Computed values

According to r2SCAN, Ta5Mo3 [C2/m] has an ω_p of 5.71 eV, a r.m.s. Fermi speed of 5.30 ×10⁵ m/s, an interconnect figure of merit ρλ of 8.68 ×10⁻¹⁶ Ω m², a plasma frequency along the direction where it is lowest of 4.77 eV, a maximum plasma frequency of 6.83 eV and a ρ × λ (best axis) of 6.14 ×10⁻¹⁶ Ω m².
According to r2SCAN, Ga1 Sb2 Sc6 [P-62m, no. 189] has an ω_p of 1.66 eV, a r.m.s. Fermi speed of 1.98 ×10⁵ m/s, an interconnect figure of merit ρλ of 40.1 ×10⁻¹⁶ Ω m², a plasma frequency along the direction where it is lowest of 1.27 eV, a maximum plasma frequency of 2.25 eV and a ρ × λ (best axis) of 23.6 ×10⁻¹⁶ Ω m².
At the r2SCAN level, Ir1 Rh2 Zn3 Zr3 [P-62m, no. 189] shows an ω_p of 3.35 eV, a r.m.s. Fermi speed of 3.29 ×10⁵ m/s, an interconnect figure of merit ρλ of 15.3 ×10⁻¹⁶ Ω m², a plasma frequency along the direction where it is lowest of 2.72 eV, a maximum plasma frequency of 4.33 eV and a ρ × λ (best axis) of 9.80 ×10⁻¹⁶ Ω m².
At the r2SCAN level, ZrCuZn [P-6m2] shows an ω_p of 4.82 eV, a r.m.s. Fermi speed of 4.86 ×10⁵ m/s, an interconnect figure of merit ρλ of 10.7 ×10⁻¹⁶ Ω m², a plasma frequency along the direction where it is lowest of 3.31 eV, a maximum plasma frequency of 6.91 eV and a ρ × λ (best axis) of 5.55 ×10⁻¹⁶ Ω m².
According to r2SCAN, niobium digermanide [I4/mmm, no. 139] has an ω_p of 5.48 eV, a r.m.s. Fermi speed of 8.18 ×10⁵ m/s, an interconnect figure of merit ρλ of 13.9 ×10⁻¹⁶ Ω m², a plasma frequency along the direction where it is lowest of 4.65 eV, a maximum plasma frequency of 5.85 eV and a ρ × λ (best axis) of 12.6 ×10⁻¹⁶ Ω m².
At the r2SCAN level, Pd5 Sb1 Zn2 [Fmm2, no. 42] shows an ω_p of 3.88 eV, a r.m.s. Fermi speed of 5.14 ×10⁵ m/s, an interconnect figure of merit ρλ of 18.4 ×10⁻¹⁶ Ω m², a plasma frequency along the direction where it is lowest of 3.25 eV, a maximum plasma frequency of 4.44 eV and a ρ × λ (best axis) of 15.2 ×10⁻¹⁶ Ω m².
According to r2SCAN, Nb1 Ta8 W2 [C2/m, no. 12] has an ω_p of 5.68 eV, a r.m.s. Fermi speed of 4.67 ×10⁵ m/s, an interconnect figure of merit ρλ of 7.80 ×10⁻¹⁶ Ω m², a plasma frequency along the direction where it is lowest of 5.46 eV, a maximum plasma frequency of 6.09 eV and a ρ × λ (best axis) of 7.03 ×10⁻¹⁶ Ω m².
At the r2SCAN level, YFe2Ga [Pmma] shows an ω_p of 3.58 eV, a r.m.s. Fermi speed of 3.88 ×10⁵ m/s, an interconnect figure of merit ρλ of 17.7 ×10⁻¹⁶ Ω m², a plasma frequency along the direction where it is lowest of 3.22 eV, a maximum plasma frequency of 3.97 eV and a ρ × λ (best axis) of 15.5 ×10⁻¹⁶ Ω m².
According to r2SCAN, PdAuZn6 [C2/m] has an ω_p of 7.38 eV, a r.m.s. Fermi speed of 11.6 ×10⁵ m/s, an interconnect figure of merit ρλ of 10.8 ×10⁻¹⁶ Ω m², a plasma frequency along the direction where it is lowest of 6.63 eV, a maximum plasma frequency of 8.15 eV and a ρ × λ (best axis) of 9.12 ×10⁻¹⁶ Ω m².
According to r2SCAN+rVV10, Nb1 Ta2 Te6 [C2/m, no. 12] has an ω_p of 2.21 eV, a r.m.s. Fermi speed of 3.76 ×10⁵ m/s, an interconnect figure of merit ρλ of 40.1 ×10⁻¹⁶ Ω m², a plasma frequency along the direction where it is lowest of 1.32 eV, a maximum plasma frequency of 3.29 eV and a ρ × λ (best axis) of 19.3 ×10⁻¹⁶ Ω m².
According to r2SCAN, Ir5 Rh1 V2 [Amm2, no. 38] has an ω_p of 4.70 eV, a r.m.s. Fermi speed of 5.63 ×10⁵ m/s, an interconnect figure of merit ρλ of 13.0 ×10⁻¹⁶ Ω m², a plasma frequency along the direction where it is lowest of 4.45 eV, a maximum plasma frequency of 5.12 eV and a ρ × λ (best axis) of 10.7 ×10⁻¹⁶ Ω m².
According to r2SCAN, HfTi2TaN4 [P2/m] has an ω_p of 7.62 eV, a r.m.s. Fermi speed of 7.51 ×10⁵ m/s, an interconnect figure of merit ρλ of 6.63 ×10⁻¹⁶ Ω m², a plasma frequency along the direction where it is lowest of 7.21 eV, a maximum plasma frequency of 7.85 eV and a ρ × λ (best axis) of 6.24 ×10⁻¹⁶ Ω m².
According to r2SCAN+rVV10, La8 Sb3 Sn1 Te4 [R-3m, no. 166] has an ω_p of 3.56 eV, a r.m.s. Fermi speed of 6.70 ×10⁵ m/s, an interconnect figure of merit ρλ of 26.5 ×10⁻¹⁶ Ω m², a plasma frequency along the direction where it is lowest of 3.55 eV, a maximum plasma frequency of 3.56 eV and a ρ × λ (best axis) of 26.5 ×10⁻¹⁶ Ω m².
According to r2SCAN, Ag1 Ca1 Pd1 [Imma, no. 74] has an ω_p of 4.83 eV, a r.m.s. Fermi speed of 7.69 ×10⁵ m/s, an interconnect figure of merit ρλ of 16.8 ×10⁻¹⁶ Ω m², a plasma frequency along the direction where it is lowest of 4.48 eV, a maximum plasma frequency of 5.19 eV and a ρ × λ (best axis) of 15.3 ×10⁻¹⁶ Ω m².
According to r2SCAN, Ir3 Si1 Zr2 [R-3m, no. 166] has an ω_p of 4.37 eV, a r.m.s. Fermi speed of 4.99 ×10⁵ m/s, an interconnect figure of merit ρλ of 13.4 ×10⁻¹⁶ Ω m², a plasma frequency along the direction where it is lowest of 3.83 eV, a maximum plasma frequency of 5.28 eV and a ρ × λ (best axis) of 9.76 ×10⁻¹⁶ Ω m².
At the r2SCAN+rVV10 level, Pd1 Te4 [Pmna, no. 53] shows an ω_p of 3.00 eV, a r.m.s. Fermi speed of 5.14 ×10⁵ m/s, an interconnect figure of merit ρλ of 29.8 ×10⁻¹⁶ Ω m², a plasma frequency along the direction where it is lowest of 2.36 eV, a maximum plasma frequency of 3.40 eV and a ρ × λ (best axis) of 24.3 ×10⁻¹⁶ Ω m².